Q: What does rev-vdW-DF2 give for the surface step CH2NH2(ads) → CH2(ads) + NH2(ads) on CsCl-structured RuSi(110) with mixed Ru/Si termination (remark: this method missed its lab check; the barrier may be too low, as DFT didn't follow the whole path)?
A: The forward activation barrier from the adsorbed reactant is 1.31 eV.

Q: What does r2SCAN+rVV10//rev-vdW-DF2 give for the reaction NH2* → NH* + H* on Si-terminated TaSi2(10-12) (remark: the same calculation in rev-vdW-DF2 missed its lab check; the surface itself rearranges)?
A: The forward activation barrier from the adsorbed reactant is 1.46 eV.

Q: What does rev-vdW-DF2 give for the reaction Al(Me-amd)(CH3)2* → Al(CH3)2* + Me-amd* on Ni(111) (Me-amd: N,N'-dimethylacetamidinate) (remark: this method missed its lab check)?
A: The forward activation barrier from the adsorbed reactant is 0.37 eV and the saddle-point energy with respect to the gaseous reactant is -1.42 eV.

Q: What does rev-vdW-DF2 give for ring opening of adsorbed cyclo[C(CHC)CCHCHCCH(O)] to CCHCHCC(CHC)CHO* on Ru(10-15) (remark: this method missed its lab check)?
A: The forward activation barrier from the adsorbed reactant is 1.07 eV.